- BaLaS2F (P4/nmm), -0.5% biaxial strain in the (100) plane: PET-OMat-S (machine-learned potential) E_strained − E_unstrained 0.332 meV atom⁻¹, ⟨σ_∥⟩ (tension positive) -0.420 GPa
- orthorhombic Bi2S3, sheared by +1.2% between the [010] and [100] axes: PET-OMat-S+D3(BJ) (machine-learned potential) E_strained − E_unstrained 0.291 meV atom⁻¹, shearing stress 0.272 GPa